DFT results

According to r²SCAN, hexagonal YScCTe [#186] has a wavelength (dip in reflectance) of 450 nm and a reflectance (dip in reflectance) of 29 %.